Computed values

RhSrSi2 [R-3m, No. 166] by r2SCAN => EFG Vzz (Si) 1.69 ×10²¹ V/m², ηQ(Si) 0.00